Computed values

Compound & Symmetry & Functional & Remark & Heat of formation [eV/atom] & measured \\
\hline
CuAcTeO6 & P312 & DFT-PBEsol & - & -1.71 & - \\
Al2In2NAs3 & P3m1 & DFT (r2SCAN) & - & -0.23 & - \\
Ga4BN2P3 & R3m & PET-OMAD-S (machine-learned potential) & - & 0.06 & - \\
Sr3Pb5O8 (strontium lead oxide) & I4mm & DFT (r2SCAN) & - & -1.82 & - \\
HfPtVS6 (hafnium platinum vanadium sulfide) & P-31m & PET-OMat-S (machine-learned potential) & doubtful: it includes the strain energy of another functional's geometry & -0.86 & - \\
NbMnIrAl & F-43m & RPA@PBEsol & doubtful: it includes the strain energy of another functional's geometry & -0.58 & - \\
Bi8TeSe3O2 & Pm & r²SCAN+D3(BJ) & - & -0.39 & - \\
cadmium tin phosphide & P-4m2 & RPA@r²SCAN & - & -0.13 & CdSnP2 (I-42d): formation enthalpy = -89.8 kJ/mol \\
Zr6CSb & R-3 & SevenNet-0 (machine-learned potential) & - & -0.42 & - \\
InAlHgS2Te2 & C2 & PET-MAD-S 1.6 (machine-learned potential) & - & -0.63 & - \\
intermetallic Hf2Cr & C2/m & DFT-PBEsol & - & 0.11 & - \\
CuPt4Ni3 & I4/mmm & BEEF-vdW & - & -0.10 & - \\